DFT results

* InGaZnO₄ quenched into the amorphous state at 3 K ps⁻¹, H atom (of a hydroxyl; nearest O at 0.984 and 1.66 Å; its O has Zn at 1.95 Å (which has 4 O), In at 2.17 Å (4 O)) at interstitial H (charge -1; as a hydroxyl; nearest metals Ga at 2.5 Å, Zn at 2.5 Å, In at 2.6 Å, In at 2.6 Å and Zn at 3.3 Å): r²SCAN (remark: such values missed their lab check, which had only other elements; a learned potential made the glass; it may ionize in a larger cell; metals trap two of the electrons, and in HSE06 such forms are almost never as stable as charge +1) ²H C_Q 0.228 MHz, asymmetry parameter of the nuclear quadrupole interaction 0.04